Simulation summary

r²SCAN+rVV10 gives the etch step (*Si)(*SiH)SiBr2 → the surface without it + SiBr2(g) (SiBr2 leaving; once the site has reacted with 1 HBr) on (110)-oriented silicon in which every top surface atom carries one H atom (lateral cell size: 1.25 nm²) a zero-point energy correction to ΔE_rxn, products separated of -0.06 eV.

r²SCAN+rVV10 predicts that the etch step (*Si)SiH3 → *SiH + SiH2(g) (SiH2 leaving; once the site has reacted with 2 H2) on Si0.5Ge0.5(100)-(2×1), with one H on each dimer atom (at the Si that starts bonded to H at 1.48, H at 1.49, H at 1.49 and Si at 2.35 Å, whose 1.48 Å bond breaks, whose 2.35 Å bond breaks, 1.22 nm² cell) (remark: may include the relief of strain in an etched pit; one random arrangement of the alloy) has a zero-point energy correction to ΔE_rxn, products separated of -0.17 eV.

r²SCAN+rVV10 gives the etch step *ReO2 + *O → ReO3(g) (the Re is an adatom, and takes O from the terrace) on O-covered Re(0001) (3.8 O atoms per nm² on the terrace) (in-plane supercell area: 1.05 nm2) (remark: the open-shell product is less sure) a zero-point energy correction to the reaction energy, products separated of -0.02 eV.

r²SCAN+rVV10 gives the reaction Zn-O + HF → Zn-F + H-O of one molecule with one Zn-O bond in vitreous Zn₂SiO₄ (at one 2.03 Å Zn–O bond chosen for a low-energy product, with the attacked Zn bonded to 4 O and the leaving O bonded to 1 Si and 2 Zn at 91° and 139° to the bond) (remark: a learned potential made the glass; other bonds change too; the molecule splits at another bond first; the attacked bond doesn't fully break) a ΔE_ZPE for the reaction (starting from the free gas and the empty glass) of 0.07 eV.

r²SCAN+rVV10 gives the etch step (*C)3Si• + CCl4(g) → (*C)3SiCl + CCl3(g) (the dangling bond taking Cl from CCl4) on 4H-SiC(0001), with one H on each top Si atom (0.98 nm² cell) (remark: on the hexagonally stacked one of this polytype's two terraces) a zero-point energy correction to the reaction energy from separated reactants to separated products of 0.00 eV.

r²SCAN+rVV10 gives the reaction O-SiH2(NHtBu)* + O → O-SiH(NHtBu)* + OH (hydrogen abstraction by a radical; following O-H* + SiH2(NHtBu)2 → O-SiH2(NHtBu)* + tBuNH2; the grafted Si is bonded to one O of the surface) on hydroxylated α-cristobalite SiO₂(101) (single silanols, 4.9 OH/nm²) (computational cell spanning 1.63 nm^2) a zero-point energy correction to the reaction energy (separated reactants to separated products) of -0.03 eV.

r²SCAN+rVV10 gives the reaction O-In(acac)2* + H2O → O-In(OH)(acac)* + Hacac (co-reactant's ligand exchange; following O-H* + In(acac)3 → O-In(acac)2* + Hacac; the grafted In is bonded to one O and one OH of the surface) on hydroxylated rutile SnO₂(110) with 4.7 terminal OH and 4.7 bridging OH per nm² (1.29 nm² simulation cell) (remark: other bonds change too; sensitive to the slab's thickness) a zero-point energy correction to the reaction energy from the separated reactants to the separated products of 0.14 eV.

r²SCAN+rVV10 gives the ligand transfer F* + SiCl(CH3)3 → Cl* + SiF(CH3)3, which hands Cl to a top Hf atom (originally bonded to 5 F and 3 O) on fluorinated monoclinic HfO2(-111), with 18.3 F per nm² (1.31 nm² cell) (remark: a surface atom is also pulled from its site; the product has a lower form; the starting site has a lower form; the surface is metastable, as it has a lower form) a zero-point energy correction to the reaction energy, from separated reactants to separated products of -0.01 eV.